First-principles data

Calculations on La$_2$ScRh$_4$P$_3$ [P-4m2, tetragonal] with r²SCAN yield a formation enthalpy of -1.21 eV per atom.
With r²SCAN, we obtain for Sr2EuOsO6 [P21/c] a formation enthalpy of -2.56 eV per atom.